Computed values

With r2SCAN, we obtain for RbDy(SO4)2 (rubidium dysprosium double sulfate) (#52) an rms displacement of S along the a axis at 298 K of 0.080 Å, a b-axis RMS displacement of S at 298 K of 0.096 Å, an rms thermal displacement of S atoms parallel to c at 298 K of 0.075 Å, an rms displacement of O along the a axis at 298 K of 0.103 Å, a b-axis RMS displacement of O at 298 K of 0.113 Å and an rms thermal displacement of O atoms parallel to c at 298 K of 0.098 Å.
With r2SCAN, we obtain for MoRu3 (Pmm2) an rms displacement of Mo along the a axis at 298 K of 0.055 Å, a b-axis RMS displacement of Mo at 298 K of 0.060 Å, an rms thermal displacement of Mo atoms parallel to c at 298 K of 0.054 Å, an rms displacement of Ru along the a axis at 298 K of 0.054 Å, a b-axis RMS displacement of Ru at 298 K of 0.056 Å and an rms thermal displacement of Ru atoms parallel to c at 298 K of 0.052 Å.
Calculations on AgZn2AlTe4 (#121) with r²SCAN+rVV10 yield an rms thermal displacement of Ag atoms parallel to c at 298 K of 0.153 Å, a root mean square atomic displacement (Ag, ⊥ c, 298 K) of 0.152 Å, an rms thermal displacement of Zn atoms parallel to c at 298 K of 0.132 Å, a root mean square atomic displacement (Zn, ⊥ c, 298 K) of 0.129 Å, an rms thermal displacement of Al atoms parallel to c at 298 K of 0.107 Å and a root mean square atomic displacement (Al, ⊥ c, 298 K) of 0.114 Å.
Calculations on Y2CrSbO7 (#74) with r²SCAN+U yield an rms displacement of Y along the a axis at 298 K of 0.067 Å, a b-axis RMS displacement of Y at 298 K of 0.081 Å, an rms thermal displacement of Y atoms parallel to c at 298 K of 0.077 Å, an rms displacement of Cr along the a axis at 298 K of 0.054 Å, a b-axis RMS displacement of Cr at 298 K of 0.054 Å and an rms thermal displacement of Cr atoms parallel to c at 298 K of 0.053 Å.
Calculations on SrCuSbOSe2 (#11) with r2SCAN yield an rms displacement of Sb along the a axis at 298 K of 0.130 Å, a b-axis RMS displacement of Sb at 298 K of 0.109 Å, an rms thermal displacement of Sb atoms parallel to c at 298 K of 0.116 Å, an rms displacement of O along the a axis at 298 K of 0.104 Å, a b-axis RMS displacement of O at 298 K of 0.100 Å and an rms thermal displacement of O atoms parallel to c at 298 K of 0.104 Å.
Calculations on C7H7NO6Zn (#15) with r²SCAN+rVV10 yield an rms displacement of N along the a axis at 298 K of 0.095 Å, a b-axis RMS displacement of N at 298 K of 0.084 Å, an rms thermal displacement of N atoms parallel to c at 298 K of 0.146 Å, an rms displacement of H along the a axis at 298 K of 0.173 Å, a b-axis RMS displacement of H at 298 K of 0.146 Å and an rms thermal displacement of H atoms parallel to c at 298 K of 0.209 Å.
Calculations on CuPt-ordered In2AsP (R3m) with r²SCAN+rVV10 yield an rms thermal displacement of In atoms parallel to c at 298 K of 0.107 Å, a root mean square atomic displacement (In, ⊥ c, 298 K) of 0.108 Å, an rms thermal displacement of As atoms parallel to c at 298 K of 0.099 Å, a root mean square atomic displacement (As, ⊥ c, 298 K) of 0.103 Å, an rms thermal displacement of P atoms parallel to c at 298 K of 0.100 Å and a root mean square atomic displacement (P, ⊥ c, 298 K) of 0.098 Å.
Calculations on LaZnPO (#129) with r2SCAN yield an rms thermal displacement of La atoms parallel to c at 298 K of 0.080 Å, a root mean square atomic displacement (La, ⊥ c, 298 K) of 0.072 Å, an rms thermal displacement of Zn atoms parallel to c at 298 K of 0.107 Å, a root mean square atomic displacement (Zn, ⊥ c, 298 K) of 0.096 Å, an rms thermal displacement of P atoms parallel to c at 298 K of 0.089 Å and a root mean square atomic displacement (P, ⊥ c, 298 K) of 0.088 Å.